Computed values

Experimentally, unstrained LiCl (NaCl structure, Fm-3m) has a band gap of 9.5 eV (approximate value). With GW (G0W0 from PBE), we obtain for B1 lithium chloride (+3% biaxial strain in the (110) plane) a calculated smallest direct gap of 8.579 eV. With WC, we obtain for BaHgO$_2$ (R$\bar{3}$m, #166) a calculated smallest direct gap of 2.682 eV. With PBEsol, we obtain for ordered Sc$_{0.25}$Al$_{0.5}$Ga$_{0.25}$N (R$\bar{3}$m, #166) a calculated smallest direct gap of 2.165 eV. Calculations on ordered Si$_{0.5}$Ge$_{0.5}$ (P$\bar{6}$m2, #187) (+2.4% biaxial strain in the (0001) plane) with PBE0 yield a calculated smallest direct gap of 1.407 eV. In the lab, LiInTe2 (I-42d) shows a band gap of 1.46 eV (chalcopyrite). With LDA, we obtain for chalcopyrite lithium indium telluride (I$\bar{4}$2d, #122) a calculated smallest direct gap of 1.498 eV. Calculations on BrKO$_3$ (R3m, #160) (+2.4% biaxial strain in the (0001) plane) with PBEsol yield a calculated smallest direct gap of 3.631 eV. With HSE06, we obtain for half-Heusler NiSbSc a calculated smallest direct gap of 1.661 eV. As measured, unstrained GaAs (sphalerite, F-43m) has a band gap of 1.42 eV (298 K). With HSE06@PBE, we obtain for zincblende gallium arsenide (+2.4% uniaxial strain along [110], other dimensions held) a calculated smallest direct gap of 0.953 eV. With mBJ, we obtain for T2-Al$_2$C$_2$Mg (P$\bar{3}$m1, #164) (-1% uniaxial strain along [11-20]) a calculated smallest direct gap of 3.685 eV. Calculations on dolomite-type B$_2$O$_6$SnSr with PBE0@PBE yield a calculated smallest direct gap of 6.970 eV. Calculations on ordered In$_{0.5}$Al$_{1.5}$NAs (P$\bar{4}$m2, #115) with r2SCAN yield a calculated smallest direct gap of 0.799 eV. With PBEsol, we obtain for antifluorite lithium selenide a calculated smallest direct gap of 3.367 eV. With HSE06@PBE, we obtain for ordered Ge$_{0.25}$Si$_{0.75}$ (P3m1, #156) (-2% biaxial strain in the (0001) plane) a calculated smallest direct gap of 1.640 eV. As measured, CdS (greenockite, P63mc) at ambient pressure has a band gap of 2.4 eV. With HSE06@PBE, we obtain for wurtzite cadmium sulfide (at 4.5 GPa) a calculated smallest direct gap of 2.275 eV. Calculations on KZnAs (P63/mmc) (+1.5% uniaxial strain along [0001]) with HSE06@PBE yield a calculated smallest direct gap of 1.165 eV. Calculations on C$_2$HfSi (R3m, #160) (+1% biaxial strain in the (0001) plane) with LDA yield a calculated smallest direct gap of 1.208 eV.